Simulation summary

| Compound | Symmetry | Case | Theory | Remark | Result | expt. |
|---|---|---|---|---|---|---|
| ordered TiSi1.25Ge0.75 | Cm | - | r2SCAN | - | atomic volume 15 A^3/atom | - |
| HfTaNb(11-20) | P3m1 | 4.7 Å thick layer | PBEsol | - | surface energy γ 2.2 J/m² | - |
| hafnon (hafnium silicate) | - | Ag on the Si site, 1/6 substitution | PBEsol | - | net spin magnetic moment per cell 0.999 Bohr magnetons; largest local magnetic moment (spin contribution) 0.240 Bohr magnetons | - |
| ZrSi2 (zirconium disilicide) | P2_1/m | - | vdW-DF2 | - | calculated band-gap energy 0.0 eV | ZrSi2 (phase not stated): band gap 0 eV (metallic, no gap) |
| ScInS3 | - | neutral Sc vacancy in a sheet, 20-atom cell | HSE12 | doubtful: the cell, or its vacuum, may be too small for this result | ionisation energy 7.2 eV | - |
| Y4PtZn2Al(11-20) | R-3m | 7.5 Å thick layer | PBEsol | - | surface energy γ 1.2 J/m² | - |
| BaPtBi | P-6m2 | La on the Ba site, 1/8 substitution | SOGGA | - | average DOS within approximately ±0.4 eV of the Fermi level 0.574 states/eV per atom | - |
| Rh4NiIn5 | P4/mmm | - | MACE-MPA-0 (machine-learned potential) | - | bulk elastic modulus 137 GPa | - |